First-principles data

compound & symmetry & system & method & result \\
\hline
W2AlC & P63/mmc & -2.25% biaxial strain in the (10-10) plane, other dimensions held & r2SCAN meta-GGA & density of states within about 0.2 eV of the Fermi energy 0.538 states/eV per atom; strain energy per atom 24.42 meV per atom; mean biaxial stress (tension positive) -13.97 GPa \\
TiTaWAl & P4mm & - & DFT (PBEsol) & density of states within about 0.2 eV of the Fermi energy 0.573 states/eV per atom; average electron speed at the Fermi level 2.859 10⁵ m/s; VRH shear modulus G 80.41 GPa; polycrystalline Young's modulus (Hill) 209.4 GPa; elastic tensor component C$_{11}$ 274.4 GPa; elastic tensor component C$_{12}$ 147.6 GPa \\
Y$_2$Zn$_4$AlGa$_3$ & C222 & - & DFT (PBEsol) & density of states within about 0.2 eV of the Fermi energy 0.221 states/eV per atom \\
NbS & P$\bar{6}$m2 & +2% biaxial strain in the (10-10) plane & DFT-LDA & density of states within about 0.2 eV of the Fermi energy 0.611 states/eV per atom; average electron speed at the Fermi level 5.803 10⁵ m/s; strain energy per atom 13.75 meV per atom; mean biaxial stress (tension positive) 7.352 GPa \\
BaGa$_4$ & I4/mmm & - & HSE06 hybrid DFT & density of states within about 0.2 eV of the Fermi energy 0.231 states/eV per atom \\
Sn$_3$S & R$\bar{3}$c & - & MS1 & density of states within about 0.2 eV of the Fermi energy 0.510 states/eV per atom \\
MnPt$_5$ & Cmmm & -2% biaxial strain in the (010) plane & LDA+SOC & density of states within about 0.2 eV of the Fermi energy 1.110 states/eV per atom; maximum atom-resolved spin moment 3.498 Bohr magnetons; highest atom-resolved orbital moment m$_L$ in absolute value 0.049 Bohr magnetons \\
TaInS$_2$ & P$\bar{6}$m2 & +2.4% uniaxial strain along [0001], other dimensions held & r2SCAN meta-GGA & density of states within about 0.2 eV of the Fermi energy 0.371 states/eV per atom; average electron speed at the Fermi level 5.352 10⁵ m/s; isotropically averaged Drude plasma energy 3.963 eV; basal-plane Drude plasma energy ħω_p 4.373 eV; Drude plasma energy ħω_p along the c axis 2.979 eV; directionally averaged resistivity–mean free path product 20.47 10⁻¹⁶ Ω m² \\
PdSbSe & Pmn2$_1$ & - & LAK & density of states within about 0.2 eV of the Fermi energy 0.473 states/eV per atom \\
Sc$_4$Cu$_3$ & R$\bar{3}$m & on the lattice of Sc4Ir3 & r2SCAN meta-GGA & density of states within about 0.2 eV of the Fermi energy 0.811 states/eV per atom \\
ordered Mo$_{0.25}$W$_{0.75}$ & P4/mmm & - & HISS & density of states within about 0.2 eV of the Fermi energy 0.329 states/eV per atom; average electron speed at the Fermi level 5.861 10⁵ m/s \\
Pt5Cu & Cmmm & - & DFT (PBEsol) & density of states within about 0.2 eV of the Fermi energy 1.017 states/eV per atom; VRH shear modulus G 88.64 GPa; polycrystalline Young's modulus (Hill) 239.7 GPa; Poisson's ratio (Hill) 0.352; polycrystalline longitudinal sound velocity 4.417 km/s; transverse sound velocity v$_t$ of the polycrystalline aggregate 2.112 km/s \\
AuGeAs$_2$ & C2/m & +0.75% biaxial strain in the (010) plane & HSE06 hybrid DFT & density of states within about 0.2 eV of the Fermi energy 0.265 states/eV per atom; average electron speed at the Fermi level 10.14 10⁵ m/s; strain energy per atom 1.110 meV per atom; mean biaxial stress (tension positive) 1.077 GPa \\
ZrSnSe$_3$Te & P3m1 & - & mBEEF & density of states within about 0.2 eV of the Fermi energy 0.175 states/eV per atom \\
VNi$_5$ & P$\bar{6}$2m & - & vdW-DF-cx & density of states within about 0.2 eV of the Fermi energy 1.070 states/eV per atom \\
TaWSe$_3$Te & P3m1 & -1.5% biaxial strain in the (0001) plane & r2SCAN+rVV10 & density of states within about 0.2 eV of the Fermi energy 0.574 states/eV per atom; strain energy per atom 7.070 meV per atom; mean biaxial stress (tension positive) -3.160 GPa \\